DFT results

Formula  Symmetry  System  Method  Largest lasting moment of a d shell in the paramagnet [μB]  Largest instantaneous moment of a d shell [μB]
yttrium manganese iron silicide Y2Mn3FeSi4  No. 115  Ni-on-Fe substitution, 1 in 4  PBEsol+DMFT  2.297  2.816